DFT results

AlN(10-10) with all Al on-top sites singly occupied by NH2 and all N on-top sites by H, band of the Al-N stretch of NH2 bonded to Al (2 modes per cell) at the reacting site before the step N-H* + SiMe3(NMe2) → N-SiMe3* + HNMe2, 0.9 nm² surface cell by DFT-PBEsol → harmonic band position averaged over modes with intensities as weights 707 1/cm
the aqueous cleavage of the Si-O bond of SiF3-OSO2OH (a cluster model of SiO2 in sulfuric acid) by HF, 3 further explicit waters, etchant at 1 mol/L, associative path by PBE0-D3(BJ)/SMD//B3LYP-D4 (remark: this method missed its lab check) → ΔG_IM relative to the sum of the isolated reactants (adduct intermediate, T = 25 °C) -65.1 kJ/mol, relative Gibbs energy of the post-reaction complex (25 °C, separated reactants as zero) -63.8 kJ/mol
one Pb atom adsorbed on Si(111) with each topmost Si atom capped by a single H by rev-vdW-DF2 (remark: the same calculation in r2SCAN+rVV10 missed its lab check on barriers; it has partly or wholly broken a bond of the surface; assumes that the spin changes freely along the path) → E_d (hopping, easiest direction) 0.695 eV
the reaction Ir(chd)* + O* → Ir(cyclo[CH2CHCHCHCHCH])* + OH* on Ir(100), chd: 1,3-cyclohexadiene by harmonic transition-state theory on r2SCAN+rVV10//rev-vdW-DF2 (remark: the same calculation in rev-vdW-DF2 missed its lab check on barriers) → log10 of the forward rate constant in s⁻¹ at 200 °C, per site at unit coverages 4.7, log10 of the forward rate constant in s⁻¹ at 300 °C, per site at unit coverages 6.1, log10 of the forward rate constant in s⁻¹ at 400 °C, per site at unit coverages 7.1, base-10 logarithm of the per-site reverse rate constant in s⁻¹ at 300 °C and unit coverages 1.7
(0001)-oriented wurtzite Al0.67Sc0.33N between shorted (111)-oriented platinum electrodes, 8 cation planes thick, ordered alloy with zigzag chains of the rarer cation, fcc Pt strained to fit the film, single domain, with 1/3 F added for each outermost cation at its top interface, polarized away from the top interface by HSE06 band edges on the r2SCAN+rVV10 line-up (remark: this method missed its lab check; an interface reacted) → E_C − E_F at the interface that the polarisation points away from 2.40 eV, electron Schottky barrier height with polarization pointing toward the interface 2.54 eV, hole barrier Φ_h at the interface with negative bound polarization charge 1.86 eV, hole barrier height for polarization directed toward the interface 1.72 eV
reaction CH2CHCH2O* + O* → CH2CHCHO* + OH* on the Ni(111) surface by rev-vdW-DF2 (remark: this method missed its lab check) → barrier height from the separately adsorbed reactants 1.21 eV
Ru(0001) covered by a quarter monolayer of hcp-hollow O in a (2×2) structure, band of the torsion of CH3 bonded to N (mixed with the symmetric Ru-N stretch of N bonded to two C and two Ru; motion of the slab's own bonds; one mode per cell) at the reacting site after the step SiMe3(NMe2) → SiMe3* + NMe2*, 1.0 nm² surface cell by r2SCAN+rVV10 (remark: the product may have lower forms) → assigned motion's contribution to the vibrational band 31 %
N adsorbed on clean Ge(100)-p(2×2) with tilted dimers, 9.4 atoms/nm², 1.28 nm² supercell by HSE06//r2SCAN+rVV10 (remark: a rebuilt layer, which a real surface needn't reach; r2SCAN+rVV10 missed its lab check on level shifts) → ΔV_vac relative to the unmodified surface, referenced to the bulk-like potential in the slab interior -0.11 eV